Calculated properties

HfZrO4 (P21/c)
functional: DFT (PBEsol)
remark: without LO-TO splitting
highest-frequency Γ mode without LO–TO splitting: 784 cm^-1

TaS2 (tantalum(IV) sulfide) (No. 166), -2.4% biaxial strain in the (0001) plane
functional: OFR2
electronic density of states near the Fermi level (within about 0.2 eV): 0.459 states/eV per atom
Fermi velocity averaged over the Fermi surface: 5.546 10⁵ m/s

Au1 N1 Ti3 (No. 221)
functional: DFT (PBEsol)
V/N: 13.7 Å³/atom

Cr1 Pt3 (No. 221), on the lattice of CrAu3
functional: DFT (PBEsol)
min. optical phonon freq. at Γ (imag. as negative): 85.16 cm^-1

Cu1 In1 Ti1 Zr1 (No. 99)
functional: DFT (PBEsol)
bulk resistivity at room temperature: 47.8 μΩ-cm

C1 Ge2 Si5 (No. 121), +1.5% shear strain between [110] and [001]
functional: PET-OMat-S+D3(BJ) (machine-learned potential)
remark: without LO-TO splitting
highest-frequency Γ mode without LO–TO splitting: 674 cm^-1

Ge2 Pd2 Sr1 (No. 139)
functional: hybrid DFT (HSE06)
V/N: 20.0 Å³/atom

Al2 Cu1 Mo1 (No. 123)
functional: PET-OMat-S (machine-learned potential)
remark: without LO-TO splitting
highest-frequency Γ mode without LO–TO splitting: 312 cm^-1

Al1 Au1 Zr1 (No. 186)
functional: hybrid DFT (HSE06)
calculated band gap: 0.00 eV

Au3 Ta1 (No. 194), on the lattice of TaRh3
functional: LAK
remark: doubtful: the average over energy may be far from the value at the Fermi level itself, and can even change the other way
electronic density of states near the Fermi level (within about 0.2 eV): 0.627 states/eV per atom

In2GaAl3P6 (C222)
functional: PBEsol+D3
calculated band gap: 1.48 eV

ordered HgS0.25Se0.5Te0.25 (No. 160)
functional: DFT (PBEsol)
V/N: 29.3 Å³/atom

ordered In0.5Ga0.5BN2 (No. 160)
functional: DFT (LDA)
calculated band gap: 0.71 eV

As2Se3 (arsenic(III) selenide) (No. 164), at 1 GPa
functional: rev-vdW-DF2
remark: without LO-TO splitting
highest-frequency Γ mode without LO–TO splitting: 252 cm^-1

ordered Mg0.2Zn0.8Se0.2Te0.8 (No. 160)
functional: hybrid DFT (HSE06)
calculated band gap: 1.72 eV

RbLiGeF6 (P312)
functional: hybrid DFT (HSE06)
calculated Eg^dir: 8.761 eV

AlPS4 (aluminum thiophosphate) (No. 82)
functional: DFT (LDA)
ΘD (elastic): 335.7 K

ordered Mg0.4Zn0.4Cd0.2S0.4Te0.6 (No. 8)
functional: DFT (r2SCAN)
mean nearest-neighbour (NN) distance of cadmium for a coordination number of 4: 2.645 angstrom
mean nearest-neighbour (NN) distance of zinc for a coordination number of 4: 2.557 angstrom

RhAl (P4/mmm), on the lattice of AgAl
functional: DFT (LDA)
bulk resistivity × MFP, basal plane: 10.20 10⁻¹⁶ Ω m²
bulk resistivity × MFP, c direction: 6.548 10⁻¹⁶ Ω m²

Rb2TaSBr5 (I4mm)
functional: DFT (PBEsol)
calculated band gap: 1.60 eV

LiAgTe (F-43m)
functional: DFT (PBEsol)
E_f: -0.53 eV/atom

BaVO2 (R-3m)
functional: DFT (PBEsol)
remark: not the ground state; without LO-TO splitting
highest-frequency Γ mode without LO–TO splitting: 424 cm^-1

Ca1 Mn1 Se2 (No. 166)
functional: DFT (LDA)
remark: not the ground state
E_f: -1.16 eV/atom

ordered Ta0.5Nb0.5SiC2 (No. 156), -4.5% biaxial strain in the (10-10) plane
functional: PET-OMat-S (machine-learned potential)
V/N: 11.7 Å³/atom

YInGaAlP4 (Pm)
functional: PET-OMAD-S (machine-learned potential)
E_f: -0.49 eV/atom

Cu3AsSe3S (R3m)
functional: HSE12s
V/N: 20.9 Å³/atom

CsRbLi4As2 (Pmm2)
functional: DFT (PBEsol)
remark: doubtful
orientationally averaged effective hole mass (harmonic average): 0.383 m0

Cd4 Hg2 S3 Se2 Te1 (No. 5)
functional: SevenNet-0 (machine-learned potential)
min. optical phonon freq. at Γ (imag. as negative): 14.50 cm^-1

Cu3 Hg2 S3 Te2 (No. 160)
functional: vdW-DF3-opt1
electronic density of states near the Fermi level (within about 0.2 eV): 0.585 states/eV per atom

PdCuZn2 (Fm-3m)
functional: SevenNet-0 (machine-learned potential)
min. optical phonon freq. at Γ (imag. as negative): 97.54 cm^-1

ordered Cd0.75Zn0.25Te0.75S0.25 (No. 25), -1% uniaxial strain along [001]
functional: DFT (PBEsol)
remark: without LO-TO splitting
highest-frequency Γ mode without LO–TO splitting: 258 cm^-1

C3 Ta4 Zr2 (No. 156)
functional: DFT (PBEsol)
V/N: 14.5 Å³/atom